First-principles data

r²SCAN predicts that a Ga atom (bonded to 4 O; 2.70 Å from the defect) at interstitial H (charge -1; as H on metal; nearest metals Zn at 1.6 Å, Zn at 2.6 Å, Ga at 2.7 Å, Zn at 3.1 Å and In at 3.1 Å) in low-density amorphous InGaZnO4 (5.24 g/cm³) (remark: such values missed their lab check; a learned potential made the glass; usually not the lowest form at this charge) has a quadrupole coupling C_Q of ⁷¹Ga of 18.0 MHz and a field-gradient asymmetry η of 0.76.